clean MgO(100), etch step *Mg + *OH + HBr(g) → *Mg-Br + H2O(g) (HBr turning OH into H2O; once the site has reacted with 1 HBr), simulation cell of 1.41 nm² by r2SCAN+rVV10 → Mg-Br distance at the transition state (a bond that the reaction forms) 2.72 Å, O-H distance at the transition state (a bond that the reaction forms) 1.26 Å, bromine–hydrogen separation in the transition state for the bond that breaks 1.68 Å, O-Mg distance at the transition state (a bond that the reaction breaks, shortest of 5) 2.27 Å, O-Mg distance at the transition state (a bond that the reaction breaks, longest of 5) 2.87 Å, lower bound on the magnitude of the TS imaginary frequency 483 cm^-1